Calculated properties

## Mn$_5$CoO$_{12}$ (C2/m), calculated at 300 K
r2SCAN+U+rVV10 results
cubic force at classical thermal amplitudes (% of harmonic): 12
Γ$_{4ph}$ as a percentage of Γ$_{total}$ for heat-carrying phonons: 4

## PdBa$_4$O$_6$ (R$\bar{3}$c)
r2SCAN with spin–orbit coupling results
S$_a$ (undoped, 900 K): 369 μV/K
Seebeck coefficient along c at zero doping and T = 900 K: 515 μV/K

## orthorhombic silicon diarsenide
r2SCAN+rVV10 results
calculated minimum direct band gap: 1.29 eV

## BaGa4O7 (P63/m)
r2SCAN meta-GGA results
average linear thermal expansion coefficient at 300 K: 6.2 10⁻⁶/K
mean coefficient of linear thermal expansion from 300 to 1000 K: 7.6 10⁻⁶/K
coefficient of thermal expansion at 300 K in the full quasiharmonic approximation: 6.3 10⁻⁶/K
mean Gruneisen coefficient γ(300 K): 1.10
thermal pressure coefficient at 300 K: 2.7 MPa/K
ZPE-induced relative change in equilibrium volume: 0.68 % of volume

## La2CoTi3O10 (I-4m2)
r2SCAN+U and HSE06 results
effective e$_{33}$ along the optimum direction: 0.02 C/m²
longitudinal piezoelectric d constant maximised over direction: 0.1 pC/N
max. piezo charge constant d (shear mode): 0.8 pC/N
unsigned hydrostatic piezo coefficient d$_h$: 0.0 pC/N
longitudinal piezoelectric g constant maximised over direction: 0.1 mV m/N
square of the maximum thickness-mode electromechanical coupling factor: 0.0 %

## BiCaSe$_2$F (P4/nmm), calculated at 300 K
r2SCAN+rVV10 results
κ$_L$: 2.5 W/m-K
lattice thermal conductivity without isotope scattering: 2.6 W/m-K
lattice thermal conductivity at a grain size of 100 nm: 2.1 W/m-K
phonon thermal diffusivity: 1.5 mm²/s
C$_V$: 1.67 MJ/(m³ K)
heat-capacity-weighted phonon–phonon linewidth in per cent of frequency: 3.5

## PdNb$_2$S$_6$ (C2/m)
r2SCAN with spin–orbit coupling results
remark: The undoped crystal's own electrons and holes change the coefficient by 10 μV/K or more up to 10²⁰ per cm³ at 300 K, up to 10²⁰ at 600 K and up to 10²¹ at 900 K, and the second set's often at heavier doping and lower temperature too. Those values, of which some even have their sign reversed, hang on the overlap, and on giving electrons and holes the same relaxation time. r2SCAN can close a real gap. HSE06 gives these bands a gap of 0.01 eV
intrinsic electrical conductivity divided by the relaxation time at 300 K: 53 ×10¹⁸ per Ω m s
intrinsic electrical conductivity divided by the relaxation time at 600 K: 53 ×10¹⁸ per Ω m s
intrinsic electrical conductivity divided by the relaxation time at 900 K: 55 ×10¹⁸ per Ω m s

## half-Heusler RuVSb
r2SCAN meta-GGA results
mean onsite force constant of the vanadium atoms: 154 N/m
mean onsite force constant of the ruthenium atoms: 250 N/m
mean onsite force constant of the antimony atoms: 222 N/m